Formula & Case & Functional & Remark & Lattice constant a [Å] & Lattice constant c [Å] \\
\hline
wurtzite AlN with Zn on 4.17% of the cation sites and Si on 4.17% of the cation sites & stress-free, one quasi-random Al44Zn2Si2N48 cell & r²SCAN+rVV10 & not checked against measurements & 3.101 & 4.980 \\